bare (110)-oriented GaSb substrate, etch step *Ga + *SbH2 + HCl(g) → *Ga-Cl + SbH3(g) (HCl turning SbH2 into SbH3; once the site has reacted with 2 HCl), 1.58 nm² cell | r²SCAN+rVV10 (remark: the saddle covers only a later part of the step; charges from the smooth valence density) | Bader charge of the reacting Sb atom at the transition state: 0.50 e | Bader charge of the reacting Cl atom at the transition state: -0.44 e | Bader charge of the reacting H atom at the transition state: 0.19 e